DFT results

With r2SCAN+rVV10, we obtain for substitutional I on the Se site in freestanding 2H-WSe₂ monolayer a q at EF = E_VBM + Eg/2 of 1 e.
With rev-vdW-DF2, we obtain for Cu on S's site in free-standing monolayer 2H-WS2 a q at EF = E_VBM + Eg/2 of 0.00 e.
Calculations on a freestanding 2H-phase MoS₂ monolayer with one S atom replaced by N under 2% in-plane biaxial tension with hybrid DFT (HSE06) yield a q at EF = E_VBM + Eg/2 of 0.00 e, a maximum stable defect charge q_max of 0.00 e and a minimum stable defect charge q_min of -1 e.
With hybrid DFT (HSE06), we obtain for substitutional Ag on the Se site in freestanding 2H-MoSe₂ monolayer a q at EF = E_VBM + Eg/2 of 0.00 e, a maximum stable defect charge q_max of 1 e and a minimum stable defect charge q_min of -1 e.